DFT results

1. tetragonal Cd2 Hg1 Mg1 Se4 (#121): PBEsol (remark: doubtful) static dielectric constant 12
2. trigonal AgGaS$_2$ (AGS) (#156): r2SCAN static dielectric constant 33 [expt.: AgGaS2 (chalcopyrite, I-42d): static permittivity = 8.37]
3. monoclinic H6 Li1 Na3 Rb2 (#5): r2SCAN static dielectric constant 13
4. Ga5InN6 (P3m1): PBEsol (remark: doubtful) static dielectric constant 12
5. trigonal Be1 Mg1 Te4 Zn2 (#156): r²SCAN+D3(BJ)-ATM static dielectric constant 9
6. orthorhombic Ca2 Mg1 Te3 (#71): PBEsol static dielectric constant 21
7. orthorhombic MgGeN2 (Pna21): PBEsol static dielectric constant 9
8. Rb2ThPbSeS3 (Pm): PBEsol static dielectric constant 17
9. Na2SiS3 (Cmc21), on the lattice of Ag2SiS3: r²SCAN+D3(BJ)-ATM static dielectric constant 6
10. monoclinic Hf1 Mg1 O5 Si1 (#9), under 8 GPa: PBEsol static dielectric constant 11
11. BaSrH3Cl (C2/m): r2SCAN static dielectric constant 11
12. cubic Be1 Te4 Zn3 (#215), +3% biaxial strain in (001), no Poisson relaxation: r2SCAN static dielectric constant 11
13. orthorhombic Al1 In1 O4 Zn1 (#74): PBEsol static dielectric constant 11
14. tetragonal S4 Se1 Zn5 (#82): PBEsol static dielectric constant 9
15. HgF2 (Pnma): PBEsol (remark: doubtful) static dielectric constant 17
16. orthorhombic As2 O5 Zr1 (#36): r2SCAN static dielectric constant 10